First-principles data

Compound, Space group, Case, Theory, Result
LaGeO2(PO4), P21, -, r2SCAN+rVV10, net magnetization 0.00 μB per atom
triclinic C4N5S3, P-1, -, hybrid DFT (HSE06), computed direct band gap 1.19 eV
orthorhombic Ti6IrCu, Pmna, -, DFT (r2SCAN), crystallographic density Dx 7.23 g cm⁻³; decomposition energy (negative if stable) 14 meV per atom; atomization energy per atom 5.23 eV per atom; density of states at the Fermi energy 0.82 per eV per atom
tetragonal Ba2SnTcO6, P4/mmm, -, hybrid DFT (HSE06), formation enthalpy -2.25 eV per atom
trigonal TcAg2Zn, P-3m1, -, DFT (r2SCAN), crystallographic density Dx 10.11 g cm⁻³; decomposition energy (negative if stable) 126 meV per atom; atomization energy per atom 3.30 eV per atom; density of states at the Fermi energy 0.47 per eV per atom
hexagonal NaZnBi, P6_3mc, -, r2SCAN+rVV10, volume per atom 24.0 Å³ per atom
cubic LuHfCo4, F-43m, -, DFT (r2SCAN), largest atomic magnetic moment 1.39 μ_B; magnetic polarization J 0.57 T; magnitude of the spin polarisation of the Fermi-level density of states 38 %; magnetic energy difference ΔE = E_other − EFM (lowest-energy other order) 54 meV per magnetic atom
rhombohedral Co4Zn, R-3m, -, DFT (r2SCAN), formation enthalpy 0.04 eV per atom
Al2GeSiTe6, P1, -, r2SCAN+rVV10, crystallographic density Dx 4.51 g cm⁻³; decomposition energy (negative if stable) 59 meV per atom; atomization energy per atom 3.39 eV per atom
Ag4TiTe4, Ama2, -, r2SCAN+rVV10, formation enthalpy -0.25 eV per atom
monoclinic La3Nb5Se13, C2/m, no spin, r2SCAN+rVV10, computed VBM–CBM gap 0.00 eV
triclinic BaFeTe3, P-1, -, DFT (r2SCAN), largest atomic magnetic moment 3.12 μ_B; magnetic polarization J 0.00 T; magnitude of the spin polarisation of the Fermi-level density of states 0.00 %; magnetic energy difference ΔE = E_other − EFM (lowest-energy other order) -122 meV per magnetic atom
cubic PoTeSe, P2_13, -, rev-vdW-DF2, crystallographic density Dx 7.03 g cm⁻³; decomposition energy (negative if stable) 188 meV per atom; density of states at the Fermi energy 0.37 per eV per atom
La2HfO4, R-3m, -, DFT (r2SCAN), formation enthalpy -3.40 eV per atom
monoclinic Cu4Fe2O5, C2, -, r2SCAN+U, largest atomic magnetic moment 3.64 μ_B; magnetic polarization J 0.00 T; magnetic energy difference ΔE = E_other − EFM (lowest-energy other order) -284.9 meV per magnetic atom
orthorhombic Ti2NbMo, Imm2, -, DFT (r2SCAN), volume per atom 16.8 Å³ per atom